DFT results

[r2SCAN meta-GGA] orthorhombic thallium indium sulfide (I222) (remark: doubtful: the cell and its end members may not have kept one structure): mixing energy relative to TlS and InS in the I4/mcm structure = 1.904 meV/atom